Task: estimate the PET-OMAD-S (machine-learned potential) result for alpha-copper indium selenide (shear strain of +5.4% between the [001] and [100] directions).
Answer: energy relative to the unstrained cell 6.657 meV/atom and shear stress 1.627 GPa

Q: What does MACE-MPA-0 (machine-learned potential) give for Y2Ni3MnGe4 (yttrium nickel manganese germanide) [P-4m2] (-2.4% (001) biaxial strain)?
A: The energy relative to the unstrained cell is 7.484 meV/atom and the mean in-plane stress, positive in tension is -3.084 GPa.